DFT results

scheelite-type BaMoO4 in I41/a, F on O's site | r2SCAN with HSE06 band edges | emission bandwidth at 300 K for hole capture by a center of charge 0: 0.71 eV
GaxIn1−xSb (x = 0.889) in F-43m, cubic, chemically disordered alloy | r2SCAN+rVV10 | average Ga–Sb bond length: 2.65 Å | average In–Sb bond length: 2.79 Å
HgCd2SeS2 in Cmc2_1, orthorhombic, Se vacancy (VSe) | DD-RSH-CAM (remark: further charges may be stable) | (0/2+) transition level above the valence band: 1.26 eV | (0/2+) transition level below the conduction band: 0.54 eV
1T-SnSeS, F at the S position (FS), in the growth regime where the defect forms most readily | r2SCAN+rVV10 with HSE06 band edges (remark: further charges may be stable) | formation energy (EF = Eg/2): 0.44 eV
Y2ZnO4 in C2/m, monoclinic, electron trapped by its own lattice distortion | r2SCAN | stabilisation energy of the self-trapped state: 0.98 eV | level position below the CBM: 2.87 eV | energy cost of the lattice distortion: 1.89 eV
chalcopyrite CuInSe2 in I-42d, interstitial Cu, in the growth that favours it most | r2SCAN with HSE06 band edges | formation energy at the VBM for charge state +1: 0.60 eV | formation energy at the VBM for charge state 0: 1.35 eV
2H-WS2 in P63/mmc, interstitial Ru | r2SCAN+rVV10 with HSE06 band edges | emission bandwidth at 300 K for hole capture by a center of charge -1: 0.20 eV
CeIr2Si(103) surface in I4_1/amd, tetragonal, Ce-terminated, with Ir, Ce and Si beneath | r2SCAN | surface relaxation Δz of the outer Ce atoms (relative to the slab center, outward positive): -0.25 Å
ilmenite-type ZnSnO3 in R-3, rhombohedral, interstitial O (O_i) | HSE06 | (+/2+) double donor level above the valence band: 0.85 eV | (+/2+) double donor level below the conduction band: 2.50 eV | (0/+) donor level above the valence band: 1.09 eV | (0/+) donor level below the conduction band: 2.27 eV | (2-/0) transition level above the valence band: 2.99 eV | (2-/0) transition level below the conduction band: 0.36 eV
orthorhombic FeTe2(100) surface, terminated by a half layer of Fe, with Te beneath, from the bulk band edges | HSE06 | electron affinity (EA): 3.43 eV
zinc-blende InP in F-43m, vacancy of In next to a vacancy of P | r2SCAN | metastable (-/0) acceptor level above the valence band: 0.80 eV | metastable (2-/-) double acceptor level above the valence band: 0.46 eV
ilmenite MgTiO3, Al at the Ti position (AlTi) | HSE06 | (-/0) acceptor level above the valence band: 1.05 eV | (-/0) acceptor level below the conduction band: 4.26 eV
Ba4IrO6 in R-3c, (11-20) surface, ending in 2 Ba over 2 O | r2SCAN | γ_surf: 0.70 J/m^2
alpha-PbO2-type SnO2 in Pbcn, orthorhombic, Sb at the Sn position (SbSn) | HSE06 | (0/+) donor level above the valence band: 3.11 eV | (0/+) donor level below the conduction band: 0.02 eV; vs measured: SnO2 (P42/mnm): defect level below the conduction band = 35 meV, or 0.035 eV (for Sb, donor)
Ag3SiSe4 in I-42m, (101) surface, ending in Se over Ag and, on the other side, ending in Ag over Se | r2SCAN+rVV10 | average surface energy: 0.41 J/m^2 | average isotropic surface stress (positive = tensile): -0.1 N/m
hexagonal ReB2(0001) surface, B-terminated, with B beneath | r2SCAN | electron work function: 4.89 eV
CaMg2N2 in P-3m1, (10-11) surface, ending in Mg over N, from the bulk band edges | r2SCAN | electron affinity (EA): 0.43 eV
perovskite YRuO3 | r2SCAN | net magnetic moment μ: 0.00 μ_B/atom
Sr4Se3S in P4/mmm, tetragonal, Se vacancy (VSe), 1c position, (x, y, z) = (0.5, 0.5, 0) | HSE06 (remark: further charges may be stable) | (+/2+) double donor level above the valence band: 1.47 eV | (+/2+) double donor level below the conduction band: 1.63 eV | (0/+) donor level above the valence band: 2.61 eV | (0/+) donor level below the conduction band: 0.49 eV
Ca3In2As4 in Pnnm, orthorhombic, As-on-In antisite defect (AsIn) | r2SCAN+rVV10 with HSE06 band edges (remark: further charges may be stable) | N_unpaired (q = +1): 1 | N_unpaired (q = 0): 0.00 | N_unpaired (q = -2): 0.00
Si, substitutional Bi impurity complexed with the Cl interstitial (Bi_Si–Cl_i) | HSE06 | metastable (0/+) donor level above the valence band: 0.47 eV | metastable (0/+) donor level below the conduction band: 0.67 eV
wurtzite GaN in P63mc, Al on Ga's site next to C on Ga's site | HSE06 | pair binding energy (Fermi level at the valence band maximum, positive means attraction): -0.03 eV | pair binding energy (Fermi level in the middle of the gap, positive means attraction): -0.07 eV | pair binding energy (Fermi level at the conduction band minimum, positive means attraction): -0.07 eV | pair binding energy (neutral pair from neutral constituents, positive means attraction): -0.07 eV
Ca2Pd2Si in Fdd2, (100) surface, ending in Ca over Pd | r2SCAN | electron work function: 3.12 eV
CaCuIn2(100) surface in Cmcm, orthorhombic, CaCuIn2-terminated, with CaCuIn2 beneath | r2SCAN | γ_surf: 0.98 J/m^2